rearranged form of amorphous Al2O3 with F, then modified (O replaced by 2 F: 0.9 per nm²), recoil ejection of AlF2 from the surface, kick along the outward normal to the group AlF2 as a whole, which has 2 Al-O bonds to the surface and whose Al lies 1.32 Å below the highest atom, 1.11 nm² cell at 0 K by RPBE on r2SCAN geometries (remark: not checked against measurements; a learned potential made the glass) → frozen-atom removal energy (to take neutral AlF2 far away with every atom frozen) 6.40 eV
gas-phase conversion of Rh(NH₂)Cl₂ to Rh(NH₂)₂Cl via protonolysis by NH₃ with release of HCl by ωB97X-D3(BJ) → Rh-Cl distance (reacting bond in the first reactant) 2.23 Å, Rh-Cl Mayer bond order (reacting bond in the first reactant) 0.96, Hirshfeld charge on the Rh in the first reactant 0.48 e, H-N distance (reacting bond in the second reactant) 1.01 Å, H-N Mayer bond order (reacting bond in the second reactant) 1.00
amorphous In-Zn oxide (In:Zn = 5:1), In atom (bonded to 6 O; 2.52 Å from the defect) at interstitial H (charge -1; as a hydroxyl; nearest metals Zn at 2.4 Å, Zn at 2.4 Å, Zn at 2.5 Å, In at 2.5 Å and In at 3.1 Å) by r²SCAN (remark: not checked against measurements; a learned potential made the glass; metals trap two of the electrons, and in HSE06 such forms are almost never as stable as charge +1; includes a lasting rearrangement of the glass; without the cell's charged background, about 0.2 eV higher per unit of positive charge; with the core hole its sign may differ) → initial-state In 1s binding-energy shift (relative to its element's mean in the defect-free film) 0.06 eV, initial-state In 1s binding-energy shift (relative to the same atom without the defect) 0.17 eV
Si–O bond cleavage in Si(OH)₂F-OSi(OH)₃ (a cluster model of SiO₂) by H₃PO₄ in aqueous solution, etchant at 1 mol/L, no additional explicit waters, associative path other than the lowest found by PBE0-D3(BJ)/SMD//B3LYP-D4 (remark: this method missed its lab check) → Gibbs energy barrier at 25 °C (largest rise from the reactants or any minimum reached first) 67.4 kJ/mol
bare tetragonal SrTiO3(001), SrO-ended, ordered monolayer of the alcohol C18H38O (R-OH → RO* + H*, R = octadecyl, H* on a surface anion), 4.95 molecules per nm², 3 per cell by BEEF-vdW on rev-vdW-DF2 geometries (remark: not checked against measurements) → reaction energy per molecule (from the uncoated surface and the gas, negative if favourable) -2.20 eV
amorphous mixed oxide of indium, gallium and zinc in the atomic proportions 3:2:1, O atom (bonded to 3 In and 1 Ga; 3.15 Å from the defect) at an O vacancy (charge +2; the missing O was bonded to 4 In; nearest metals In at 2.2 Å, In at 2.4 Å, In at 2.5 Å, In at 2.5 Å and In at 3.0 Å) by HSE06 on r2SCAN geometries (remark: such values missed their lab check; a learned potential made the glass) → quadrupole coupling C_Q of ¹⁷O -2.12 MHz
an As vacancy near the interface of Al2O3 on cation-terminated In0.5Ga0.5As(001), 7.9 Å into the In0.5Ga0.5As from interface 1, the upper cation-terminated (001) face of In0.5Ga0.5As against Al2O3 by HSE (remark: one site in one model; shallow levels aren't counted) → stable charge across the gap of In0.5Ga0.5As 1 e
alpha-quartz SiO2 in P3221, Zr on Si's site next to Zr on Si's site, net spin 0 μB at charge 0 and 1 μB at charge -1, in a metastable form at charge -1 by r²SCAN (remark: the same atoms are lower as another defect; the pair isn't bound at some charges; from an extrapolated curve; such values missed their lab check) → relaxation energy (charge -1, from the geometry of charge 0) 0.98 eV
amorphous In-Ga oxide (In:Ga = 1:1), In atom (bonded to 5 O and 1 H; to 5 O without the defect; 1.94 Å from the defect) at an O vacancy with one H 3.4 Å away (charge -1; as H on metal; the missing O was bonded to 3 In and 1 Ga; the metals nearest to the vacant site are In at 1.5 Å, In at 2.0 Å, Ga at 2.2 Å, In at 3.3 Å and Ga at 3.6 Å) by LAK on r2SCAN geometries (remark: such values missed their lab check, which had only other elements; a learned potential made the glass; metals trap two of the electrons, and in HSE06 such forms are almost never as stable as charge +1) → quadrupole coupling C_Q of ¹¹⁵In 329 MHz
reactant complex of the gas-phase abstraction Ir(Me-amd)(CO)2 + CH3 → Ir(CH3NC(CH3)NCH2)(CO)2 + CH4, doublet; Me-amd: N,N'-dimethylacetamidinate by ωB97X-D3(BJ) → C-H distance (bond that the reaction breaks) 1.11 Å, C-H Mayer bond order (bond that the reaction breaks) 0.95, C-H distance (bond that the reaction forms) 3.29 Å, C-H Mayer bond order (bond that the reaction forms) 0.00
zinc selenide (ZnSe), Al-Li pair (Al(Zn)–Li(Zn)), charge 0, Cs symmetry, local vibrational mode: the 3rd highest of 6, shared by the defect's Al and Li by r²SCAN → harmonic wavenumber 376 cm-1, harmonic wavenumber (64-site cell, one k-point) 383 cm-1
second transition state in the aqueous oxidation of the Si-H bond of Si(SiH3)2(OH)-H (a cluster model of silicon) by H2O2, 3 further explicit waters, etchant at 1 mol/L, multistep oxidation; at this point: H-O forms, Si-H breaks, O-O breaks and H transfer by ωB97M-V/SMD//B3LYP-D4 → Si-H Wiberg bond order (bond to the leaving group) 0.56, intrinsic atomic orbital charge on the central Si 0.85 e, intrinsic atomic orbital charge on the leaving H -0.19 e
N₂H₄(ads) → NH₂NH(ads) + H(ads) on Ru(0001) with 1.3 nm⁻² of preadsorbed 2,4-dimethylpentadienyl, 1.59 nm² cell, dmpd: 2,4-dimethylpentadienyl by harmonic transition-state theory on RPBE//rev-vdW-DF2 → log10 of the forward rate constant in s⁻¹ (200 °C) 6.5, log10 of the forward rate constant in s⁻¹ (300 °C) 7.8, log10 of the forward rate constant in s⁻¹ (400 °C) 8.6, log10 of the backward rate constant in s⁻¹ (300 °C, per site at unit coverages) 1.9
gaseous ZnCl(OSiH3), name: chloro(siloxo)zinc by binary-encounter-Bethe (BEB) theory on G0W0 levels//ωB97X-D3(BJ) (remark: not checked against measurements) → electron energy at the peak of the ionization cross section 80 eV
non-crystalline In-Zn oxide of metal composition In:Zn = 1:5, Zn atom (bonded to 4 O; 3.67 Å from the defect) at an O vacancy (charge 0; the missing O was bonded to 4 Zn; nearest metals Zn at 1.6 Å, Zn at 1.7 Å, Zn at 1.8 Å, Zn at 2.5 Å and In at 3.0 Å) by HSE06 on r2SCAN geometries (remark: such values missed their lab check; a learned potential made the glass; it may ionize in a larger cell) → quadrupole coupling C_Q of ⁶⁷Zn 14.9 MHz
non-crystalline In-Ga oxide of metal composition In:Ga = 1:2, Ga atom (bonded to 4 O; 3.96 Å from the defect) at interstitial H (charge +1; as a hydroxyl; nearest metals Ga at 2.4 Å, In at 2.6 Å, In at 2.7 Å, In at 3.0 Å and Ga at 3.1 Å) by HSE06 on r2SCAN geometries (remark: such values missed their lab check; a learned potential made the glass) → quadrupole coupling C_Q of ⁷¹Ga 11.1 MHz
GaN(0001) with 0.75 ML Cl (relative to top-layer Ga), ligand transfer Cl* + Al(CH3)3 → CH3* + AlCl(CH3)2, which hands CH3 to a top Ga atom (originally bonded to 3 N and 2 Cl), 1.05 nm² surface cell by r2SCAN+rVV10 (remark: other bonds change too; the polar slab has an unscreened field) → zero-point correction to the reaction energy (from the separated reactants to the separated products) 0.06 eV
cubic ruthenium silicide (RuSi) in Pm3̄m, under [110] uniaxial compressive stress by r²SCAN (remark: run without spin, though a magnetic state lies lower at the highest stress; past the first instability in r2SCAN) → distance between the Ru-Ru neighbours that the load stretches most (at 10% compressive strain) 3.006 Å, distance between the Ru-Ru neighbours that the load stretches most (at 12% compressive strain) 3.065 Å, distance between the Ru-Ru neighbours that the load stretches most (at 12.9% compressive strain) 3.101 Å, distance between the Ru-Ru neighbours that the load stretches most (at 14% compressive strain) 3.148 Å, distance between the Ru-Ru neighbours that the load stretches most (at 16% compressive strain) 3.245 Å
Ru(dmbd)(CO)3 adsorbed on Al/Ru-terminated RuAl(110), dmbd: 2,3-dimethylbutadiene by r2SCAN+rVV10//rev-vdW-DF2 (remark: the same calculation in rev-vdW-DF2 missed its lab check; some starts fell apart, so it may be short-lived; the slab's lower magnetic state isn't used) → adsorption energy (negative if bound) -3.58 eV, formation energy (against Ru(s), CH4(g), H2O(g) and H2(g)) 9.06 eV
monoclinic ZrO₂ in P2₁/c, Ca-N pair (Ca(Zr)–N(O)), charge state +3, at the O site coordinated by 3 Zr at 2.05–2.16 Å by r²SCAN → Bader charge of O (one atom 1.3 Å from the defect's centre) -0.70 e, Bader charge of O (one atom 2.0 Å from the defect's centre) -1.37 e, Bader charge of O (one atom 2.5 Å from the defect's centre) -1.30 e, Bader charge of Zr (one atom 2.5 Å from the defect's centre) 2.63 e, Bader charge of O (one atom 2.9 Å from the defect's centre) -0.76 e, Bader charge of O (one atom 3.0 Å from the defect's centre) -1.35 e
first intermediate in the aqueous oxidation of the Ge-Ge bond of Ge(OH)F2-GeH3 (a cluster model of germanium) by peracetic acid, 3 further explicit waters, etchant at 1 mol/L, multistep oxidation; at this point: with the bond broken and nothing in its place by ωB97M-V/SMD//B3LYP-D4 → intrinsic atomic orbital charge on the central Ge 0.94 e, intrinsic atomic orbital charge on the leaving Ge 0.83 e
non-crystalline Ga-Zn oxide of metal composition Ga:Zn = 5:1, O atom (bonded to 3 Ga; 3.94 Å from the defect) at interstitial H (charge -1; as a hydroxyl; nearest metals Ga at 2.4 Å, Ga at 2.5 Å, Ga at 2.8 Å, Ga at 3.0 Å and Ga at 3.2 Å) by r²SCAN (remark: not checked against measurements; a learned potential made the glass; metals trap two of the electrons; includes a lasting rearrangement of the glass; without the cell's charged background, about 0.2 eV higher per unit of positive charge; with the core hole its sign may differ) → initial-state O 1s binding-energy shift (relative to its element's mean in the defect-free film) -0.87 eV, initial-state O 1s binding-energy shift (relative to the same atom without the defect) -0.22 eV
the aqueous reaction HF + AlCl2(PH2)(H2O) → PH3 + AlFCl2(H2O), undissociated molecules at 1 mol/L in pure water, no explicit solvent by ωB97M-V/SMD//B3LYP-D4 (remark: checked against only a few measurements; the continuum hydrates HF too weakly) → Gibbs energy of reaction at 25 °C -141.5 kJ/mol, electronic energy of reaction -134.5 kJ/mol
bare, unpassivated (100) TiN, C atom (in C2H6N; bonded to 3 H and N; C-N 1.45 Å) of the adsorbed product of the step Hf(NMe2)3* → Hf(NMe2)2* + NMe2* (earlier: Hf(NMe2)4 dissociates at its bond to NMe2), coverage 0.86 × 10¹⁴ cm⁻² by PBEsol ΔSCF on r2SCAN+rVV10 geometries (remark: its lab check passed, but had no case like this; the program warned about the relaxation's electronic state; the product may have lower forms; the hole is probably overscreened in this small cell) → core-level C 1s binding energy (from the Fermi level, calibrated to one measured line) 285.22 eV